Crystal & Functional & Remark & Result \\
\hline
CaS(100) on BaTe₃(100), lattice match 2 & r2SCAN+rVV10 & - & work of separation 0.296 J/m²; shortest distance across 3.18 Å; interface dipole -0.273 eV \\
CuSbS₂(001) on Ba₂TiO₄(001) & r2SCAN+rVV10 & - & work of separation 0.638 J/m²; shortest distance across 1.93 Å; interface dipole 1.65 eV \\
Pm-3n Nb3Ge(100) on P41212 TeO2(100) & r2SCAN+rVV10 & this method failed a lab check: work of separation & work of separation 4.51 J/m² \\
TaC(100) on K₃Bi(0001) & r2SCAN+rVV10 & this method failed a lab check: work of separation & work of separation 0.477 J/m² \\
Fm-3m ErSb(100) on Fm-3m RbH(100) & r2SCAN+rVV10 & this method failed a lab check: work of separation & work of separation 0.516 J/m² \\
cubic La(111) on rhombohedral Al₂O₃(0001), lattice match 2 & r2SCAN+rVV10 & this method failed a lab check: work of separation & work of separation 2.08 J/m² \\
NiSi(001) on CaMg₂As₂(101̄1) & r2SCAN+rVV10 & this method failed a lab check: work of separation & work of separation 1.09 J/m² \\
LaPd₃(100) on SrCaGe(001), lattice match 3 & r2SCAN+rVV10 & this method failed a lab check: work of separation & work of separation 2.47 J/m² \\
Nb₃Pt(110) on Cu(100), lattice match 4 & r2SCAN+rVV10 & - & work of separation 3.87 J/m²; shortest distance across 2.64 Å; contact potential -0.428 eV \\
Zr₂N₂S(0001) on NbBO₄(100) & r2SCAN+rVV10 & - & work of separation 0.947 J/m²; shortest distance across 2.03 Å; interface dipole -0.739 eV \\
Pnnm RuSb2(110) on F-43m SiGe(110) & r2SCAN+rVV10 & - & work of separation 1.41 J/m²; shortest distance across 2.32 Å; interface dipole -0.535 eV \\
Ni(001) on ZnWO4(010) (wolframite structure) & r2SCAN+rVV10 & this method failed a lab check: a work of adhesion's change between two substrates & work of separation 1.33 J/m²; work of adhesion (at most twice the metal's surface energy) 1.33 J/m²; contact angle 123 degrees \\